Calculated properties

Within r2SCAN meta-GGA, an O vacancy with added NH near the interface of amorphous Al2O3 on amorphous InGaZnO4 (2.0 Å into the amorphous Al2O3 from interface 1) (remark: one site in one model; a lower structure may be missing; not checked against measurements) is found to have a passivation reaction energy (negative if exothermic) exchanging atoms with N2 molecules and H2 molecules (Fermi level at mid-gap of amorphous InGaZnO4) of 0.59 eV and a passivation reaction energy (negative if exothermic) from NH3, releasing H2 (Fermi level at mid-gap of amorphous InGaZnO4) of 1.58 eV. Within PBEsol ΔSCF on r2SCAN+rVV10 geometries, a surface Ru atom (bonded to 9 Ru, and to 2 C of the adsorbate; 0.1 Å above the adsorbate-free surface's top heavy atom; one of 2 alike) beside intact adsorbed C2H2 on adsorbate-free Ru (0001) facet (areal coverage of 0.99 per square nanometer) is found to have a core-level Ru 3d5/2 binding energy (from the Fermi level, calibrated to one measured line) of 279.87 eV and a core-level Ru 3d5/2 binding-energy shift (relative to the substrate's own line) of -0.13 eV. Within RPBE//rev-vdW-DF2, Si(CH3)3(OH) on Mo(110) (remark: the same calculation in rev-vdW-DF2 missed its lab check) is found to have an adsorption energy (negative if bound) of -0.13 eV and a formation energy (against CH4(g), SiH4(g), H2O(g) and H2(g)) of 0.18 eV. Within ωB97M-V/SMD//B3LYP-D4, the aqueous cleavage of the Al-O bond of Al(OH)2(H2O)-OSi(OH)3 (a cluster model of a silicate of Al) by water (helped by NH3) (3 further explicit waters, etchant at 1 mol/L, hydrolysis) (remark: this method missed its lab check; the metal has fewer neighbors than in many solids, so may react far more easily than its film; the metal may hold too few waters; ωB97M-V's barriers on metals are below measured ones; forms with a further bridge, which can be much lower, were left out) is found to have a gas-phase electronic part of the Gibbs energy barrier at 25 °C of 95.5 kJ/mol, a continuum solvation part of the Gibbs energy barrier at 25 °C of -16.5 kJ/mol, a zero-point part of the Gibbs energy barrier at 25 °C of -1.7 kJ/mol, a thermal enthalpy part of the Gibbs energy barrier at 25 °C of -4.6 kJ/mol and an entropic (-TΔS) part of the Gibbs energy barrier at 25 °C of 9.3 kJ/mol. Within RPBE on rescaled r2SCAN geometries, a freestanding 1.77 nm (001) film of tetragonal niobium arsenide (NbAs) [I4_1md, tetragonal] (asymmetric slab of 12 atomic layers, ordered F adlayer (8.3 atoms/nm²) on the Nb-terminated top surface) (remark: not checked against measurements) is found to have an adsorption energy per F atom (against ½ F2, negative if bound, without zero-point energy) of -4.22 eV. Within rev-vdW-DF2 with HSE06 band edges, an interstitial Ti atom (Ti_{i}) in gallium arsenide (GaAs) (chemical potentials referenced to the elemental phases) (remark: a lower state may be missing; not checked against measurements) is found to have a formation energy with Fermi level in mid gap of 1.76 eV and a most stable charge with Fermi level in mid gap of 1 e. the formation of the Nb(NH2)⁺/NH2⁻ ion pair in electron collisions with free Nb(NH2)2 molecules was studied in PBE0-D3(BJ)//ωB97X-D3(BJ) (remark: not checked against measurements), where its thermochemical threshold energy at 0 K equals 9.97 eV. single Cr atom on free-standing monolayer 1H-TaS2 with a single Ta vacancy was studied in rev-vdW-DF2 (remark: the same calculation in r2SCAN+rVV10 missed its lab check), where its binding energy (at its deepest site, against the free atom, positive if bound) equals 8.53 eV, its energy relative to bulk Cr (at its deepest site) equals -4.19 eV and its energy relative to an adatom on the pristine sheet (at its deepest site) equals -4.90 eV. Within PBE0-D3(BJ), gaseous PCl2(OiPr) is found to have a P-Cl distance (centre to ligand) of 2.083 Å, a P-O distance (centre to ligand) of 1.584 Å, an intrinsic atomic orbital charge on the central P of 0.93 e and a Bader charge on the central P of 1.88 e. Ir on C's site in C [Fd-3m] was studied in r2SCAN with HSE06 band edges (remark: such peaks were too low in GaN), where its emission peak if radiative (hole capture at charge 0) equals 3.02 eV. Within r2SCAN meta-GGA, an O atom (bonded to 2 Ga and 1 Zn; 3.77 Å from the defect) at an O vacancy (charge +2; the missing O was bonded to 1 Ga and 3 Zn; nearest metals Ga at 2.1 Å, Zn at 2.2 Å, Zn at 2.2 Å, Zn at 2.2 Å and Ga at 3.0 Å) in amorphous Ga-Zn oxide (Ga:Zn = 1:1) (remark: not checked against measurements; a learned potential made the glass; includes a lasting rearrangement of the glass; without the cell's charged background, about 0.2 eV higher per unit of positive charge; with the core hole its sign may differ) is found to have an initial-state O 1s binding-energy shift (relative to its element's mean in the defect-free film) of -0.25 eV and an initial-state O 1s binding-energy shift (relative to the same atom without the defect) of 0.02 eV. the electron-attachment-induced fragmentation of vapor-phase GeH2Br into GeH2⁻ and neutral Br was studied in r2SCAN-D4//ωB97X-D3(BJ) (remark: not checked against measurements), where its thermochemical threshold energy at 0 K equals 1.44 eV.